Calculated properties

hexagonal HfZr [No. 187] by DFT (r2SCAN) => lowest zone-centre optic mode frequency (negative when imaginary) 93.15 cm⁻¹
monoclinic GeIrNi3Si3 [No. 6] by SevenNet-0 (machine-learned potential) => lowest zone-centre optic mode frequency (negative when imaginary) 90.24 cm⁻¹
cubic HfLaNaO6Pb [No. 216] by SevenNet-0 (machine-learned potential) => lowest zone-centre optic mode frequency (negative when imaginary) -245.0 cm⁻¹
monoclinic H2MgO5Se [No. 15], in the unit cell of MgH2SO5 by DFT (r2SCAN) => lowest zone-centre optic mode frequency (negative when imaginary) 42.76 cm⁻¹
BAs [P63/mmc] by GFN1-xTB (tight binding) => lowest zone-centre optic mode frequency (negative when imaginary) -205.0 cm⁻¹
wurtzite ZnO [P63mc], -3% biaxial strain in the (0001) plane by WC => lowest zone-centre optic mode frequency (negative when imaginary) 104.9 cm⁻¹
ilmenite-type MgGeO3 [R-3] by DFT-PBEsol => lowest zone-centre optic mode frequency (negative when imaginary) 197.2 cm⁻¹, average high-frequency dielectric constant 3.612, orientationally averaged refractive index in the long-wavelength limit 1.901, signed birefringence (nε − nω) -0.091 [expt.: MgGeO3 (phase not stated): refractive index = 1.755 (at 589 nm, middle principal value)]
tetragonal Ba2O6SnTi [No. 123], biaxially strained by +3% in the (001) plane by DFT-PBE => lowest zone-centre optic mode frequency (negative when imaginary) -288.0 cm⁻¹
GaSb-I, +2.4% biaxial (110) strain at constant perpendicular cell length by PBE+D4 (remark: doubtful: the pseudopotential, basis or grid may have caused an error) => lowest zone-centre optic mode frequency (negative when imaginary) 215.8 cm⁻¹
CaSrHg2 [Fm-3m] by DFT-PBEsol => lowest zone-centre optic mode frequency (negative when imaginary) 49.00 cm⁻¹
trigonal As5O9Rb3 [No. 157] by DFT (r2SCAN) => lowest zone-centre optic mode frequency (negative when imaginary) -39.84 cm⁻¹
rock-salt CsF [Fm-3m], +1% biaxial strain in the (001) plane by PBEsol+D3 => lowest zone-centre optic mode frequency (negative when imaginary) 120.4 cm⁻¹